Computed values

Task: estimate the r2SCAN+rVV10 result for a free-standing (001) film of 8 cation layers cut from monoclinic (P21/c) HfO2 (bare) (remark: this method missed its lab check).
Answer: Δd_1,2/d_bulk (cation layers counted from the surface, average of both surfaces) 1.4 %, Δd_2,3/d_bulk (cation layers counted from the surface, average of both surfaces) 1.0 %, Δd_3,4/d_bulk (cation layers counted from the surface, average of both surfaces) 0.6 % and Δd_4,5/d_bulk (cation layers counted from the surface, average of both surfaces) 0.4 %

Q: What does r2SCAN+rVV10 give for a free-standing (100) film of 6 cation layers cut from antipolar orthorhombic (Pbca) ZrO2 (indexed on a 10.1 × 5.3 × 5.1 Å cell, with 1 × (O replaced by 2 Cl) on each face per 27 Å² cell) (remark: not checked against measurements)?
A: The Δd_1,2/d_bulk (cation layers counted from the surface, average of both surfaces) is 0.7 %, the Δd_2,3/d_bulk (cation layers counted from the surface, average of both surfaces) is 0.1 % and the Δd_3,4/d_bulk (cation layers counted from the surface, average of both surfaces) is 0.2 %.

Q: What does r2SCAN+rVV10 give for a substrate-free Hf0.5Zr0.5O2 film 6 cation layers thick, cut parallel to the (001) plane of the monoclinic P21/c crystal (Hf and Zr in alternate planes, in-plane lattice relaxed, with areas as cut, bare) (remark: this method missed its lab check; the film left that phase as it relaxed, and what it became depends on the search)?
A: The Δd_1,2/d_bulk (cation layers counted from the surface, average of both surfaces) is -6.6 %, the Δd_2,3/d_bulk (cation layers counted from the surface, average of both surfaces) is 9.8 % and the Δd_3,4/d_bulk (cation layers counted from the surface, average of both surfaces) is -7.2 %.